Simulation summary

Calculations on Fm-3m Cu(111) on Fd-3m Bi2Ru2O7(111) with r2SCAN+rVV10 yield an interfacial work of separation of 1.70 J/m^2 and a shortest film–substrate distance of 1.93 angstrom.

With r2SCAN+rVV10, we obtain for Fm-3m SnF3(100) on I-42m Cu2CdSiTe4(001) an interfacial work of separation of 0.333 J/m^2, a shortest film–substrate distance of 2.35 angstrom and an interface dipole (ID) of 0.486 eV.

Calculations on the YAs/ZnTe(001) interface with r2SCAN with HSE06 band edges (remark: this method failed a lab check: a barrier's change between two contacts on one III–V crystal; this method failed a lab check: a barrier's change between two nitrides or other such compounds on Si or Ge) yield an electron Schottky barrier of 0.968 eV and a hole Schottky barrier of 0.991 eV.

In experiments on Al on Al2O3, the Schottky barrier for electrons is 1.92 eV (film, glow-discharge-grown oxide in Al-Al2O3-Al junction, higher-barrier interface, photoemission). With r2SCAN+rVV10 with HSE06 band edges, we obtain for Al(111) on Al2O3(01−12) (corundum structure) an electron Schottky barrier of 3.14 eV.

With r2SCAN+rVV10 with HSE06 band edges, we obtain for a film of F4̄3m CdS(110) on P4̄m2 AlGaAs₂(100) [zincblende (110)] a VBO (CdS relative to AlGaAs₂) of -1.33 eV and a CBO (CdS relative to AlGaAs₂) of -0.970 eV.

Calculations on Pbam Y₄C₅(100) on R3̄m Cs₂O(0001) with r2SCAN+rVV10 yield a shortest film–substrate distance of 3.38 angstrom and an interface dipole (ID) of 1.87 eV.

With r2SCAN+rVV10, we obtain for P4/nmm TaMoN(001) on Fm3̄m VN(100) an interfacial work of separation of 1.24 J/m^2, a shortest film–substrate distance of 2.50 angstrom and a ΔΦ (TaMoN relative to VN) of -1.04 eV.

Calculations on a film of Pm3̄m KMgH₃(110) on P6₃/mmc MoS₂(0001) with r2SCAN+rVV10 with HSE06 band edges yield a VBO (KMgH₃ relative to MoS₂) of -0.328 eV and a CBO (KMgH₃ relative to MoS₂) of 1.84 eV.